First-principles data

Mg₂CdZn₃O₆ in Cm, #8; PBE+D3; enthalpy of mixing ΔH_mix from the R3m end members MgZnO₂ and CdZnO₂ -10.25 meV atom⁻¹